When an In atom (neighbours O at 2.06, 2.08, 2.11 and 2.39 Å; nearest metal Ga at 2.97 Å; 5.2 Å from the defect) at an O vacancy holding one H (charge 0; as H on metal; the missing O was bonded to 3 Ga; nearest metals Ga at 1.8 Å, Ga at 1.8 Å, Ga at 2.4 Å, Ga at 3.4 Å and Ga at 3.5 Å) in amorphous In-Ga oxide (In:Ga = 1:5) is calculated with r2SCAN meta-GGA (remark: not checked against measurements; a learned potential made the glass; this method's Ga and In couplings were 30 to 70% too small in two measured radicals; the isotropic part lacks core polarization; this form is never the stable one in HSE06), the isotropic hyperfine constant A_iso of ¹¹⁵In is 1758 MHz, the ¹¹⁵In hyperfine coupling tensor principal component (smallest in magnitude) is 1692 MHz, the middle eigenvalue of the In-115 hyperfine matrix (ordered by magnitude) is 1701 MHz and the strongest principal hyperfine coupling to the indium-115 nucleus is 1881 MHz.
When an In atom (neighbours O at 2.09, 2.11, 2.30 and 2.37 Å; nearest metal Zn at 3.02 Å; 1.94 Å from the defect) with the most spin in its sphere at an O vacancy holding one H (charge 0; as H on metal; the missing O was bonded to 2 In and 2 Zn; nearest metals In at 1.9 Å, Zn at 2.0 Å, Zn at 2.2 Å, In at 2.7 Å and Zn at 3.5 Å) in amorphous In-Ga-Zn oxide (In:Ga:Zn = 1:1:2) is calculated with LAK on r²SCAN geometries (remark: not checked against measurements; a learned potential made the glass; the isotropic part lacks core polarization; this form is never the stable one in HSE06), the isotropic hyperfine constant A_iso of ¹¹⁵In is 6096 MHz, the ¹¹⁵In hyperfine coupling tensor principal component (smallest in magnitude) is 5977 MHz, the middle eigenvalue of the In-115 hyperfine matrix (ordered by magnitude) is 5980 MHz and the strongest principal hyperfine coupling to the indium-115 nucleus is 6331 MHz.
We ran HSE06 on r²SCAN geometries on an In atom (neighbours O at 2.11, 2.12, 2.17, 2.18 and 2.22 Å; nearest metal Ga at 3.00 Å; 2.24 Å from the defect) at an O vacancy (charge +1; the missing O was bonded to 4 In; nearest metals In at 2.1 Å, In at 2.2 Å, In at 2.6 Å, In at 2.6 Å and In at 3.7 Å) in amorphous InGaZnO_x (In/Ga/Zn molar ratio 3/1/1) (remark: not checked against measurements; a learned potential made the glass; the structure isn't a minimum in HSE06; it may ionize in a larger cell; this method's Ga and In couplings were 30 to 70% too small in two measured radicals; the isotropic part lacks core polarization; this form is never the stable one in HSE06) and found that its isotropic hyperfine constant A_iso of ¹¹⁵In is 853 MHz, its ¹¹⁵In hyperfine coupling tensor principal component (smallest in magnitude) is 827 MHz, its middle eigenvalue of the In-115 hyperfine matrix (ordered by magnitude) is 828 MHz and its strongest principal hyperfine coupling to the indium-115 nucleus is 905 MHz.
We ran r2SCAN meta-GGA on an In atom (neighbours O at 2.14, 2.22, 2.23, 2.24, 2.26 and 2.29 Å; nearest metal Zn at 2.91 Å; 4.82 Å from the defect) at an O vacancy (charge +1; the missing O was bonded to 1 In and 2 Zn; nearest metals Zn at 1.7 Å, Zn at 1.9 Å, In at 2.4 Å, In at 3.4 Å and Zn at 3.6 Å) in amorphous InZnO_x (In/Zn = 1/1) (remark: not checked against measurements; a learned potential made the glass; it may ionize in a larger cell; this method's Ga and In couplings were 30 to 70% too small in two measured radicals; the isotropic part lacks core polarization; this form is never the stable one in HSE06) and found that its isotropic hyperfine constant A_iso of ¹¹⁵In is 113 MHz, its ¹¹⁵In hyperfine coupling tensor principal component (smallest in magnitude) is 112 MHz, its middle eigenvalue of the In-115 hyperfine matrix (ordered by magnitude) is 112 MHz and its strongest principal hyperfine coupling to the indium-115 nucleus is 115 MHz.